r²SCAN gives H interstitial in amorphous In-Si-Zn-O (In:Si:Zn = 3:1:2) (q = -1, hydroxyl, r(O–Si) = 1.68 Å, r(O–Zn) = 1.98 Å, r(H···O) = 1.54 Å for the next-nearest O) (remark: a learned potential made the glass; this method's wavenumbers just missed their lab check) a harmonic ν(O-H) of 2937 cm^-1, an O–H bond distance of 1.005 Å and a Bader charge on H of 0.65 e. LAK with a full core hole on r2SCAN geometries gives a hydroxyl's O at interstitial H (charge +1) in non-crystalline In–Ga–Zn oxide with [In]:[Ga]:[Zn] = 1:3:6 (remark: such values missed their lab check; a learned potential made the glass; some sites aren't minima in HSE06; some sites include a lasting rearrangement of the glass) a 1σ(E_centroid) for O K-edge XAS over 31 sites of 0.27 eV, a centre of gravity of the oxygen K-edge absorption spectrum in the range 528–548 eV (broadened by 1 eV, calibrated to the experimental ZnO peak), mean for the 7 sites with 1 Ga and 1 Zn nearest neighbours of 539.54 eV, a centre of gravity of the oxygen K-edge absorption spectrum in the range 528–548 eV (broadened by 1 eV, calibrated to the experimental ZnO peak), mean for the 3 sites with 1 Ga and 2 Zn nearest neighbours of 539.56 eV, a centre of gravity of the oxygen K-edge absorption spectrum in the range 528–548 eV (broadened by 1 eV, calibrated to the experimental ZnO peak), mean for the 3 sites with 1 In and 1 Zn nearest neighbours of 539.24 eV, a centre of gravity of the oxygen K-edge absorption spectrum in the range 528–548 eV (broadened by 1 eV, calibrated to the experimental ZnO peak), mean for the 6 sites with 1 In and 2 Zn nearest neighbours of 539.39 eV and an O K-edge XAS centroid (528–548 eV, 1 eV broadening, calibrated to the measured ZnO peak, averaged over the 8 O sites bonded to 3 Zn) of 539.52 eV. HSE gives a Cᵢ-P_Si pair in 4H-silicon carbide (ground-state configuration in each charge state) (remark: the spin is unsure; it may have changed its form; not checked against measurements) an ε(+1/0) − E_VBM at -2% biaxial (001) strain of 1.784 eV. harmonic transition-state theory on r2SCAN+rVV10//rev-vdW-DF2 gives CuCl* → Cu* + Cl*, θ-CuAl₂(001), Al-terminated, 5.5 Cu·nm⁻² pre-adsorbed (supercell area of 1.46 nm²) (remark: the same calculation in rev-vdW-DF2 missed its lab check on clean surfaces' barriers; the layer has a lower arrangement that the search missed; the surface itself rearranges; the layer rearranges into a lower form than its reference; a lower path, on which other bonds change too, may exist) a log10 of the reaction probability per incident gas molecule at 300 °C of 0.0. G0W0@ωB97X-D3(BJ)//ωB97X-D3(BJ) gives gaseous AsFCl (name: chlorofluoroarsenic) (remark: not checked against measurements) an EB of occupied level 13 (numbered from the HOMO, degenerate levels grouped) of 36.7 eV. r2SCAN with HSE06 band edges gives Mg on Ti's site in rhombohedral BaTiO3 in R3m (with the pure elements as reservoirs) (remark: not checked against measurements) a formation energy with the Fermi level at midgap of 3.75 eV and a preferred defect charge q with the electron chemical potential at mid-gap of -2 e. harmonic transition-state theory on RPBE//rev-vdW-DF2 gives HCHO* → CH₂* + O* on Mo(110) precovered with 10.7 O/nm² (supercell area of 1.12 nm²) (remark: the layer has a lower arrangement that the search missed) a log10 k_fwd (s⁻¹) at 200 °C of 3.4, a log10 k_fwd (s⁻¹) at 300 °C of 5.1 and a log10 k_fwd (s⁻¹) at 400 °C of 6.3. DD-PBE0 on r2SCAN geometries predicts that amorphous La₂O₃ with one added Co atom (q = +3, EF = Eg/2 above the VBM, average of the lowest-energy sites of all cells) (remark: not checked against measurements; a learned potential made the glass; charge or spin leaves the guest in some cells; the glass settled further in some cells) has a formation energy with μ_Co set to the energy of an isolated Co atom of -2.65 eV.